At the transition-state theory on r²SCAN+rVV10 level, the reaction Rh(acac)3 → C15H20O6Rh* + H* (by C-H scission; Rh(acac)3 = tris(acetylacetonato)rhodium) at a full inhibitor layer of aniline (bound by aniline → C6H6N* + ½ H2; 1.9 per nm²) on bare Ru(0001) (1.57 nm² cell, gas at 10 Pa) (remark: not checked against measurements; with estimated vibrations) shows an Arrhenius activation energy for reaction from the adsorbed state (250 °C) of 0.27 eV, a lg(A/s⁻¹) for the forward reaction of the adsorbed reactant, T = 250 °C of 9.1, a log10 of the rate constant from the adsorbed state in s⁻¹ at 250 °C of 6.5, a log10 of the backward rate constant (s⁻¹) at 250 °C of 5.2 and a log10 of the reactive sticking probability at 250 °C of -3.5. According to transition-state theory on HSE06-D3(BJ)//r²SCAN+rVV10, the reaction O-H* + Ru(EtCp)2 → O-Ru(EtCp)* + EtCpH (Ru(EtCp)2 = bis(ethylcyclopentadienyl)ruthenium) at a full inhibitor layer of butanethiol (bound by BuSH + OH* → C4H9S* + H2O; 4.1 per nm²), less one molecule per cell, on native oxide of molybdenum, modeled as amorphous MoO3 with 4.1 OH per nm² (in-plane cell area 1.46 nm², pressure of the gas 10 Pa) (remark: not checked against measurements; a spectator ligand has slipped on or left its metal; from a constrained structure, not a true saddle; one patch of a glass that a learned potential made; with estimated vibrations) has an Arrhenius activation energy for reaction from the adsorbed state (250 °C) of 2.18 eV, a log10 of the rate constant from the adsorbed state in s⁻¹ at 250 °C of -7.8 and a log10 of the reactive sticking probability at 250 °C of -19.1. According to transition-state theory on optB88-vdW//r²SCAN+rVV10, the reaction [C4H9O3P]H* + HfCl4 → [C4H9O3P]HfCl3* + HCl at a full inhibitor layer of butylphosphonic acid (bound by BuPO3H2 → PC4H10O3* + ½ H2; 5.2 per nm²) on bare cubic TaN(100), distorted (1.54 nm² cell, gas at 10 Pa) (remark: not checked against measurements; a higher saddle may lie on the way; from a constrained structure, not a true saddle; the ideal slab's distortion is peculiar to this cell; with estimated vibrations) has an Arrhenius activation energy for reaction from the adsorbed state (250 °C) of 2.59 eV, a log10 of the rate constant from the adsorbed state in s⁻¹ at 250 °C of -13.3 and a log10 of the reactive sticking probability at 250 °C of -24.9. At the transition-state theory on r²SCAN+rVV10 level, the reaction Mo(NMe2)3* + H2 → MoH(NMe2)2* + HNMe2 on disordered RuO2 layer on Ru(0001), with 3.8 OH per nm² (a model of ruthenium's native oxide), carrying the product of O-H* + Mo(NMe2)4 → O-Mo(NMe2)3* + HNMe2 (1.57 nm² cell, gas at 10 Pa) (remark: not checked against measurements; one patch of a glass that a learned potential made; the precursor's own reaction is doubtful) shows an Arrhenius activation energy for reaction from the adsorbed state (250 °C) of 1.77 eV, a lg(A/s⁻¹) for the forward reaction of the adsorbed reactant, T = 250 °C of 10.3, a log10 of the rate constant from the adsorbed state in s⁻¹ at 250 °C of -6.8, a log10 of the backward rate constant (s⁻¹) at 250 °C of 0.4, an Arrhenius desorption energy E_des of the gaseous product, T = 250 °C of 0.73 eV and a log10(A_des / s⁻¹) for the gaseous product at 250 °C of 17.8. At the transition-state theory on HSE06-D3(BJ)//r²SCAN+rVV10 level, the reaction Ru(EtCp)2 → RuC14H17* + H* (Ru(EtCp)2 = bis(ethylcyclopentadienyl)ruthenium) at a full inhibitor layer of aniline (bound by aniline → C6H6N* + H*; 1.4 per nm²) on dehydrated surface of amorphous SiO2 bearing strained, exposed Si centers and 1.4 free OH groups per square nanometer (in-plane cell area 1.45 nm², pressure of the gas 10 Pa) (remark: not checked against measurements; one patch of a glass that a learned potential made; the slab has a lower form; with estimated vibrations) shows an Arrhenius activation energy for reaction from the adsorbed state (250 °C) of 2.51 eV, a log10 of the rate constant from the adsorbed state in s⁻¹ at 250 °C of -13.1, a log10 of the backward rate constant (s⁻¹) at 250 °C of 2.1 and a log10(r_fwd / s⁻¹) per site at 250 °C, reverse reaction neglected of -18.1. At the transition-state theory on ωB97M-V//r²SCAN+rVV10 level, the reaction O-H* + InCp → O-In* + CpH (InCp = (cyclopentadienyl)indium) at a full inhibitor layer of (dimethylamino)trimethylsilane (bound by SiMe3(NMe2) + H* → SiC3H9* + C2H7N; 2.5 per nm²) on amorphous HfO2 with 6.7 OH per nm² (1.19 nm² cell, gas at 10 Pa) (remark: not checked against measurements; one patch of a glass that a learned potential made; with estimated vibrations) shows an Arrhenius activation energy for reaction from the adsorbed state (250 °C) of 1.28 eV, a log10 of the rate constant from the adsorbed state in s⁻¹ at 250 °C of 0.2, a log10 of the backward rate constant (s⁻¹) at 250 °C of 2.3, an Arrhenius desorption energy E_des of the gaseous product, T = 250 °C of 0.48 eV, a log10(k_des/s⁻¹) of the gaseous product at 250 °C of 11.3 and a log10 of the reactive sticking probability at 250 °C of -9.6. At the transition-state theory on r²SCAN+rVV10 level, the reaction Ru(chd)(CO)3 → C9H7O3Ru* + H* (by C-H scission, on the surface's metal atoms; Ru(chd)(CO)3 = tricarbonyl(1,3-cyclohexadiene)ruthenium) at a full inhibitor layer of ethanol (bound by EtOH → C2H5O* + ½ H2; 6.7 per nm²) on pristine (100) surface of TiN (in-plane cell area 1.78 nm², pressure of the gas 10 Pa) (remark: not checked against measurements; from a constrained structure, not a true saddle; its electronic state is in doubt; with estimated vibrations) shows an Arrhenius activation energy for reaction from the adsorbed state (250 °C) of 3.23 eV, a lg(A/s⁻¹) for the forward reaction of the adsorbed reactant, T = 250 °C of 12.3 and a log10 of the rate constant from the adsorbed state in s⁻¹ at 250 °C of -18.8. At the transition-state theory on optB88-vdW//r²SCAN+rVV10 level, the reaction HfCp(NMe2)3 → C11H22HfN3* + H* (by C-H scission; HfCp(NMe2)3 = (cyclopentadienyl)tris(dimethylamido)hafnium) on clean Cu(100) (in-plane cell area 1.01 nm², pressure of the gas 10 Pa) (remark: r2SCAN+rVV10 missed its lab check on sticking probabilities; crowded by its periodic images; the adsorbed molecule has a nearly broken bond) shows an Arrhenius activation energy for reaction from the adsorbed state (250 °C) of 1.17 eV and a log10 of the rate constant from the adsorbed state in s⁻¹ at 250 °C of -0.9. According to transition-state theory on rev-vdW-DF2//r²SCAN+rVV10, the reaction HfCp2Cl2 → C10H9Cl2Hf* + H* (by C-H scission; HfCp2Cl2 = dichlorobis(cyclopentadienyl)hafnium) at a full inhibitor layer of aniline (bound by aniline → C6H6N* + ½ H2; 2.7 per nm²), less one molecule per cell, on clean W(110) (in-plane cell area 1.48 nm², pressure of the gas 10 Pa) (remark: not checked against measurements; with estimated vibrations) has an Arrhenius activation energy for reaction from the adsorbed state (250 °C) of 0.60 eV, a log10 of the rate constant from the adsorbed state in s⁻¹ at 250 °C of 7.4, a log10 of the backward rate constant (s⁻¹) at 250 °C of 4.8 and a log10 of the reactive sticking probability at 250 °C of -0.1. At the transition-state theory on r²SCAN+rVV10 level, the reaction N-H* + Ru(EtCp)2 → N-Ru(EtCp)* + EtCpH (Ru(EtCp)2 = bis(ethylcyclopentadienyl)ruthenium) at a full inhibitor layer of phenol (bound by phenol → C6H5O* + H*; 1.7 per nm²) on amorphous Si3N4 with 4.3 NH2 and 4.3 NH per nm² (1.16 nm² cell, gas at 10 Pa) (remark: not checked against measurements; its edge-sharing tetrahedra may be unusually reactive; one patch of a glass that a learned potential made; the slab has a lower form; with estimated vibrations) shows an Arrhenius activation energy for reaction from the adsorbed state (250 °C) of 2.63 eV, a lg(A/s⁻¹) for the forward reaction of the adsorbed reactant, T = 250 °C of 12.9, a log10 of the rate constant from the adsorbed state in s⁻¹ at 250 °C of -12.4, a log10 of the backward rate constant (s⁻¹) at 250 °C of 7.3, an Arrhenius desorption energy E_des of the gaseous product, T = 250 °C of 0.82 eV and a log10(A_des / s⁻¹) for the gaseous product at 250 °C of 18.4. At the transition-state theory on r²SCAN+rVV10 level, the reaction Si-H* + MoCl5 → Si-Cl* + MoHCl4 at a full inhibitor layer of butanethiol (bound by BuSH + NH2* → C4H9S* + NH3; 3.4 per nm²), less one molecule per cell, on Si(100)-(2×1) surface with one NH2 and one H per dimer and all NH2 groups aligned on one side of the row (in-plane cell area 1.18 nm², pressure of the gas 10 Pa) (remark: not checked against measurements; an electron may have moved between the precursor and the surface; with estimated vibrations) shows an Arrhenius activation energy for reaction from the adsorbed state (400 °C) of 0.94 eV, a lg(A/s⁻¹) for the forward reaction of the adsorbed reactant, T = 400 °C of 13.4, a log10 of the rate constant from the adsorbed state in s⁻¹ at 400 °C of 6.4, a log10 of the backward rate constant (s⁻¹) at 400 °C of 9.1 and a log10 of the reactive sticking probability at 400 °C of -3.5. At the transition-state theory on optB88-vdW//r²SCAN+rVV10 level, the reaction Ru(dmbd)(CO)3 → Ru(dmbd)(CO)2* + CO (Ru(dmbd)(CO)3 = tricarbonyl(2,3-dimethylbutadiene)ruthenium) on Al2O3 (amorphous, 7.2 surface F per nm²) (in-plane cell area 1.11 nm², pressure of the gas 10 Pa) (remark: r2SCAN+rVV10 missed its lab check on sticking probabilities; one patch of a glass that a learned potential made; the slab has a lower form) shows an Arrhenius activation energy for reaction from the adsorbed state (250 °C) of 1.46 eV, a log10 of the rate constant from the adsorbed state in s⁻¹ at 250 °C of -0.4, a log10 of the backward rate constant (s⁻¹) at 250 °C of 10.7 and a log10 of the reactive sticking probability at 250 °C of -7.1.